Simulation summary

crystal	system	method	size of the largest atomic moment that opposes the main one (in its PAW sphere) [μB]	size of the largest atomic moment (in its PAW sphere) [μB]
free-standing h-BN monolayer with one B vacancy and one F atom on its surface	at the saddle point for passage through the sheet	RPBE-D3(0) on r2SCAN+rVV10 geometries	0.58	0.58